At the RPBE level, a near-interface Si dangling bond backbonded to 2 Si + 1 O, SiO₂ on Si(001), model 3 (0.7 Å into the Si from interface 2, total charge 0, reaction: Si• + H2 → Si-H + H) (remark: one path at one site in one model; the same calculation in HSE06 missed its lab check) shows a reaction energy from isolated reactants to isolated products of 1.44 eV.
According to RPBE, a Ge dangling bond (backed by two Si and one Ge) near the interface of SiO2 on relaxed Si0.25Ge0.75(001) (1.4 Å into the Si0.25Ge0.75 from interface 1, total charge 0, reaction: Ge• + H2 → Ge-H + H) (remark: one path at one site in one model; the same calculation in HSE06 missed its lab check) has a reaction energy from isolated reactants to isolated products of 1.77 eV.
According to HISS, a Si dangling bond (backed by three Si, a centre of the Pb family) near the interface of Si₂N₂O/Si(001) (0.8 Å into the Si from interface 1, total charge 0, reaction: Si• + H2 → Si-H + H) (remark: one path at one site in one model; an end point may not be fully relaxed; the same calculation in HSE06 missed its lab check) has a reaction energy from isolated reactants to isolated products of 1.21 eV.
According to DFT (r2SCAN), an As_2O≡Ga• centre near the interface of Al₂O₃ on cation-terminated In₀.₅Ga₀.₅As(001) (0.5 Å into the In0.5Ga0.5As from interface 1, the upper cation-terminated (001) face of In0.5Ga0.5As against Al2O3, total charge 0, reaction: Ga-H + HCl → Ga-Cl + H2) (remark: one path at one site in one model; not checked against measurements) has a reaction energy from isolated reactants to isolated products of -1.06 eV.